First-principles data

1. VTaTiO6 [P42nm, #102]: r2SCAN+U mean onsite force constant of the titanium atoms 280 N/m, mean onsite force constant of the tantalum atoms 406 N/m, mean onsite force constant of the vanadium atoms 286 N/m, mean onsite force constant of the oxygen atoms 212 N/m
2. Pd2P2O7 [C2/c, #15], evaluated at temperature T = 600 K: r2SCAN meta-GGA single-grain lattice thermal conductivity κl (a axis, 100 nm grain) 3.0 W/(m K), lattice contribution to the thermal conductivity along b within one grain of size 100 nm 1.9 W/(m K), intragrain lattice thermal conductivity along c for a grain size of 100 nm 2.2 W/(m K)
3. Mg2Ba2B2TeO10 [Cmce, #64]: r2SCAN meta-GGA enthalpy of formation -2.6 eV/atom
4. Ag2La2O2TeSe [P4mm, #99], conduction-band electrons: HSE06+SOC peak relaxation-time-normalized power factor at 900 K with S at least 100 μV K⁻¹ in absolute value 9.6 ×10¹⁰ W/(m K² s)